Cu3Au-type Mn3Pt, ε_[110] = -1.2%, uniaxial by LAK → net spin moment 3.1 μB/atom
rhombohedral Br6 Mo1 Na2 [R-3, No. 148] by HSE (remark: doubtful) → calculated electronic band gap 1.1 eV